DFT results

1. gallium aluminum antimonide (Ga2AlSb3) (Imm2): DFT (PBEsol) atomic volume 28.7 Å³ per atom
2. 1T-SnSe2 (P-3m1), sheet, 1 layer: DFT (LDA) (remark: doubtful: it includes the strain energy of another functional's geometry) formation energy per atom -0.27 eV atom⁻¹
3. rocksalt ZrN, (110) face, 6.4 Å thick layer: AM05 D(E) averaged from about 0.2 eV below to about 0.2 eV above EF 0.436 states/eV per atom
4. α-Fe, (111) face, 9.0 Å thick layer: DFT (PBE) magnetic moment per atom 2.46 μ_B/atom
5. Pt-Ni compound PtNi5 (Cmmm), (100) face, 5.4 Å thick layer: DFT (PBE) magnetic moment per atom 0.67 μ_B/atom
6. As1 Ga4 N2 P1 (P3m1), substitutional Cd on the Ga site (Cd_Ga) (next to 4 N), x_Cd = 6.25%: DFT (PBE) lattice parameter a 3.595 angstrom, c lattice constant 12.03 angstrom, mean dopant–neighbour distance over the 4 closest atoms 2.311 angstrom, relative change in volume per atom 1.006 %
7. sinoite (Si2N2O), (010) face, 8.2 Å thick layer: RPBE electron affinity (EA) 3.23 eV
8. scandium copper indium oxide (ScCu3In2O6) (C2/m): DFT (PBEsol) (remark: doubtful) orientationally averaged effective hole mass (harmonic average) 2.737 mₑ
9. Bi1 S1 Sb1 Te2 (R3m), neutral antisite Sb on the S sublattice (Sb_S), vs. pure elements, 35 atoms/cell: PET-MAD-S 1.6+D3(BJ) (machine-learned potential) ΔEf 1.53 eV
10. SnZrO4, sheet: DFT (r2SCAN) ionisation energy 8.38 eV
11. Hf-Ru-Ni compound Hf2RuNi (P4/mmm): DFT (PBEsol) atomic volume 16.1 Å³ per atom
12. indium aluminum oxide (In3AlO6) (R3), neutral Al monovacancy (V_Al), 40-atom host supercell: DFT (LDA) total magnetization of the cell 3 μ_B, largest atomic spin magnetic moment 0.322 μ_B
13. 4H-CdI2 (P63mc), sheet, layer count 1: r²SCAN+D4 orientationally averaged effective hole mass (harmonic average) 0.762 mₑ
14. SC16 GaAs (Pa-3), (001) surface, 7.1 Å film: PET-OMAD-S (machine-learned potential) surface energy γ 0.35 J/m2; vs measured: GaAs (F-43m): surface energy 0.87 J/m² ((110) face, fracture energy, fracture experiments)
15. As1 Sb1 Sn1 Zn1 (R3m), (11-20) face, 8.5 Å thick layer: rev-vdW-DF2 electron affinity (EA) 4.50 eV
16. cubic perovskite CsCdF3 (Pm-3m), In substituting for Cd, 1 in 8: mBJ theoretical largest eigenvalue gap in the neighborhood of the Fermi level 5.691 eV, theoretical HOMO-LUMO gap 0.000 eV